1. Li2KF3 [No. 139]: MS1 enthalpy of formation -2.9 eV per atom